DFT results

| Crystal | Case | Theory | Remark | Harmonic frequency ω [cm-1] |
|---|---|---|---|---|
| fully passivated Si(100)-2×1 with one OH on each dimer atom along one side of the row and one H on each along the other | gain peak (mostly the umbrella of CH3 bonded to Si) in the infrared difference spectrum (after less before, reacting groups only, field normal to the surface, 20 cm-1 line width) of the step O-H* + SiMe3(NMe2) → O-SiMe3* + HNMe2, 1.2 nm² surface cell | r2SCAN+rVV10 | the product may have lower forms | 1267 |
| SiO2(101) (α-cristobalite, 4.9 single silanols/nm²) | band of the Si-O stretch of O bonded to Hf and Si (mixed with the Hf-O stretch of O bonded to Hf and Si; one mode per cell) at the reacting site before the step O-HfCl3* + NH3 → O-HfCl2(NH2)* + HCl (earlier: HfCl4 binds at O-H and loses Cl as HCl), 1.6 nm² surface cell | PBEsol | such values missed their lab check in r2SCAN+rVV10 | 1008 |